Formula & Space group & System & Theory & Volume [Å³/atom] \\
\hline
Sn$_2$Sb$_2$Se$_5$ & Cm, #8 & - & AM05 & 27.7 \\
InGa2AlO6 & Cm & +3% uniaxial strain along [010] & SevenNet-l3i5 (machine-learned potential) & 11.6 \\
ordered BaZr$_{0.5}$Ti$_{0.5}$O$_3$ & P4mm, #99 & -2% isotropic strain within the (110) plane & PET-OMAD-S (machine-learned potential) & 13.3 \\
NiFe$_2$ & I4/mmm, #139 & - & AM05 & 10.8 \\